Calculated properties

Crystal & Symmetry & System & Functional & Remark & Result \\
\hline
α-cristobalite SiO$_{2}$ (101) with silanol number α$_{OH}$ = 4.9 nm⁻² (single silanols) & - & C atom (in a molecule with no bond to the surface; bonded to H and 2 C) of intact adsorbed hexafluoroacetylacetone (enol), areal coverage of 0.61 per square nanometer & r2SCAN+rVV10 & - & bond length C-H 1.08 Å; shortest bond length C-C 1.36 Å; longest bond length C-C 1.43 Å; height above the adsorbate-free surface's top heavy atom 2.4 Å \\
zinc blende InP & F$\bar{4}$3m & sulfur incorporated on the phosphorus sublattice, q = +1, n$_{def}$ = 1 × 10²⁰ cm⁻³, no scattering by free carriers & HSE06 (partly with r2SCAN force constants) + T-matrix and Boltzmann transport & the same calculation in r2SCAN missed its lab check on dopants that give free carriers; the defect's scattering is probably a little low & lattice thermal conductivity at 300 K (with only the defect's force-constant change) 50.4 W/(m K) \\
m-HfO$_{2}$ & - & oxygen monovacancy paired with aluminum incorporated on the hafnium sublattice, charge 0, spin 1/2, on the O site with 3 Hf at a mean 2.08 Å, about C1 symmetry, nucleus: Hf with 7 O at 2.05 to 2.25 Å, 3.38 Å from the atom with the most spin & HSE06 & - & net spin on the atom (in its Voronoi cell) 0.007 electrons; net s spin on the atom (in its PAW sphere) 0.001 electrons; net d spin on the atom (in its PAW sphere) 0.006 electrons \\
Ta(N(CH$_{3}$)$_{2}$)5/Al(CH$_{3}$)$_{3}$ thermal ALD of Al$_{3}$Ta on Al-terminated Al$_{3}$Ta(110) & - & doses: 10 Pa for 2 s then 100 Pa for 10 s, with 5 s purges & a mean-field microkinetic model on r2SCAN+rVV10//rev-vdW-DF2 (worse than guessing on published processes) & this model missed its lab check; the model has no sink for the precursor's carbon, so any that stays limits growth; saturation is unsure, as dense layers rebuild the surface; no growth of Al3Ta, with solid AlN favoured; that may be false, as this functional puts deposition too far uphill; not yet steady & net Al growth per cycle (200 °C) 0.00 atoms/nm²; net Ta growth per cycle (200 °C) 0.00 atoms/nm² \\
Ni$_{5}$P$_{4}$ & P6$_{3}$mc & - & rev-vdW-DF2 & not checked against measurements & harmonic free energy of formation at 200 °C (from solid Ni and black phosphorus) -0.484 eV/atom; harmonic free energy of formation at 300 °C (from solid Ni and black phosphorus) -0.483 eV/atom; harmonic free energy of formation at 400 °C (from solid Ni and black phosphorus) -0.481 eV/atom \\
MoO2Cl2 adsorbed on Ru(0001), with a quarter layer of O in hcp hollows (2×2) & - & coverage 0.99 per nm², reacted: split into MoO2Cl (on O and Ru) and Cl (on Ru), 1 Mo-Cl bond opened & rev-vdW-DF2 & not checked against measurements; other products may be lower & reactive adsorption energy from the gas (negative if exothermic) -2.45 eV \\
GaAs (F-43m) with Sn on 3.7% of the Ga sites (8.1×10²⁰ cm⁻³) & - & periodic array of neutral dopants, at the undoped r2SCAN lattice, no spin-orbit coupling & TASK on r2SCAN geometries & not checked against measurements; the sampled k-points may miss some valleys & Fermi level above the conduction band edge 0.684 eV \\
BHCl* → BH* + Cl* on Ni(111) & - & - & harmonic transition-state theory on r2SCAN+rVV10//rev-vdW-DF2 & the same calculation in rev-vdW-DF2 missed its lab check on barriers; the saddle has no imaginary mode on a rigid slab & log10 of the forward rate constant in s⁻¹ (200 °C) 8.2; log10 of the forward rate constant in s⁻¹ (300 °C) 9.0; log10 of the forward rate constant in s⁻¹ (400 °C) 9.5; log10 of the backward rate constant in s⁻¹ (300 °C, per site at unit coverages) 5.5 \\